ordered Si0.5Ge0.5 (P3m1, no. 156), 4 GPa by rev-vdW-DF2 => wavenumber of the lowest-lying optical phonon at the Brillouin zone centre (negative if imaginary) 51.61 cm⁻¹